DFT results

Calculations on AcIrAsO (P4/nmm, #129) with r²SCAN yield an unscreened free-carrier plasma energy ħω_p of 3.14 eV, a lowest unscreened intraband plasma energy over electric-field directions of 0.76 eV, a first (lowest) plasmon energy of 14.68 eV, a threshold photon energy ħω_ib for interband absorption of 0.33 eV, a percentage of solar radiation absorbed by an opaque slab of 66 % and a visible light transmittance of a 10 nm film of 48 %.